Simulation summary

intermetallic BaPt₂Ga₃ (Cmcm)
functional: r2SCAN
net magnetization: 0.0 μB per atom

strontium copper arsenide Sr₇Cu₄₄As₂₃ (Fm3̄m)
functional: r2SCAN
net magnetization: 0.0 μB per atom

Sc₅GeTe₄ (C2/m)
functional: r2SCAN
net magnetization: 0.0 μB per atom

zirconium tantalum telluride Zr₂TaTe₆ (C2/m)
functional: r²SCAN+D4
net magnetization: 0.0 μB per atom

scandium nitride Sc₈N₇ (Fm3̄m)
functional: r2SCAN
net magnetization: 0.0 μB per atom

NaSr₃Zr₄(AsO₄)₈ (P1)
functional: r²SCANh
remark: the magnetic order is undecided
net magnetization: 0.0 μB per atom

YPS₄ (P1̄)
functional: rev-vdW-DF2
net magnetization: 0.0 μB per atom

gadolinium scandium oxide GdScO₃ (P6₃cm)
functional: r2SCAN
remark: the magnetic order is undecided
net magnetization: 0.5 μB per atom

intermetallic VMnGa₈ (Pm3̄m)
functional: r2SCAN
net magnetization: 0.0 μB per atom

InPO₄ (Pnma)
functional: HSE06
net magnetization: 0.0 μB per atom

lanthanum nickel iodide La₂Ni₂I (C2/m)
functional: r²SCAN+rVV10
net magnetization: 0.0 μB per atom

RbLiCeO3 (Cmcm)
functional: r2SCAN
net magnetization: 0.0 μB per atom

bismuth iridium oxide BiIr₂O₆ (P3̄1m)
functional: r²SCAN+rVV10
net magnetization: 0.0 μB per atom

Y3Zr2N4 (P-3m1)
functional: r²SCAN+D4
net magnetization: 0.0 μB per atom

intermetallic NbW₃Mo₂ (Imma)
functional: r2SCAN
net magnetization: 0.0 μB per atom

Eu₂H₃I (P3̄m1)
functional: r²SCAN+rVV10
remark: the magnetic order is undecided
net magnetization: 2.3 μB per atom

erbium zinc germanide Er₂ZnGe₃ (P6/mmm)
functional: r2SCAN
remark: 4f moments left out
net magnetization: 0.0 μB per atom

intermetallic NpPt₂Zn₄ (P4₂/mnm)
functional: r2SCAN
remark: the magnetic order is undecided
net magnetization: 0.6 μB per atom

NdPdCd (P-62m)
functional: r2SCAN
remark: 4f moments left out
net magnetization: 0.0 μB per atom

ScTeSe₂ (Cmcm)
functional: r²SCAN+D4
net magnetization: 0.0 μB per atom

lanthanum aluminum sulfide La₉Al₅S₂₁ (P6₃)
functional: HSE06
net magnetization: 0.0 μB per atom

ordered Zr₁.₅Ti₀.₅Cu (P4mm)
functional: r2SCAN
net magnetization: 0.0 μB per atom

half-Heusler MgAuSn
functional: r²SCAN+rVV10
net magnetization: 0.0 μB per atom

NiAs-type TiSe (P6₃/mmc)
functional: r2SCAN
net magnetization: 0.0 μB per atom